At the r2SCAN+SOC level, a neutral Si vacancy (14-fold site) in Ti2NbSi6 (C222) (36-atom cell, from the pure elements) (remark: doubtful: it includes the strain energy of another functional's geometry) shows an E_form of 2.80 eV.
At the optPBE-vdW level, a neutral Wᵢ center in hexagonal V₂WMoS₈ (P6̄m2, no. 187) (36-atom cell, from the pure elements) (remark: doubtful: it includes the strain energy of another functional's geometry) shows an E_form of 1.59 eV.